DFT results

Formula  Space group  Case  Functional  Result
tetragonal Ga3NbTi4  I4/mmm  -  HSE06  electronic density of states near the Fermi level (within about 0.2 eV) 0.300 states/eV per atom
SnMoSe4  Cm  -  HSE06  electronic density of states near the Fermi level (within about 0.2 eV) 0.281 states/eV per atom
IrNi3Cu4  Cmm2  -  PBEsol  electronic density of states near the Fermi level (within about 0.2 eV) 1.205 states/eV per atom; spin polarization near EF -30.44 %; shear modulus (VRH average) 78.65 GPa; Hill Young's modulus EH 210.1 GPa; largest single-site spin moment (m_max) 0.257 μ_B; isotropic Poisson ratio (VRH) 0.336
orthorhombic MgHgSe2  Pmmn  -  vdW-DF3-opt2  electronic density of states near the Fermi level (within about 0.2 eV) 0.217 states/eV per atom
tetragonal Pb5CoGd  P4/mmm  under biaxial strain of -1% in the (001) plane  HSE06  electronic density of states near the Fermi level (within about 0.2 eV) 0.484 states/eV per atom; spin polarization near EF -13.40 %; largest single-site spin moment (m_max) 7.210 μ_B; E_strain 1.083 meV atom⁻¹; avg. in-plane stress (+ = tension) -0.659 GPa
trigonal LaMg2As2  P-3m1  under biaxial strain of +4.5% in the (0001) plane  mBEEF  electronic density of states near the Fermi level (within about 0.2 eV) 0.471 states/eV per atom; avg. in-plane stress (+ = tension) 4.518 GPa
tetragonal SnO  -  -  MVS  electronic density of states near the Fermi level (within about 0.2 eV) 0.044 states/eV per atom
orthorhombic Ti2FeSi2  Immm  +3% shear deformation between [001] and [010]  r2SCAN+rVV10  electronic density of states near the Fermi level (within about 0.2 eV) 0.685 states/eV per atom
CrSn2  P6222  +1.5% biaxial strain in the (0001) plane  r2SCAN  electronic density of states near the Fermi level (within about 0.2 eV) 0.596 states/eV per atom; spin polarization near EF 0.75 %; largest single-site spin moment (m_max) 3.936 μ_B
cubic PtNiHf6  Pm-3  -  PBEsol  electronic density of states near the Fermi level (within about 0.2 eV) 1.136 states/eV per atom
trigonal Ni2LaMgSb2  P-3m1  -  LDA  electronic density of states near the Fermi level (within about 0.2 eV) 0.523 states/eV per atom
cubic Ir2Ta  Fd-3m  in the TaCo2 lattice  LDA (VWN)  electronic density of states near the Fermi level (within about 0.2 eV) 0.848 states/eV per atom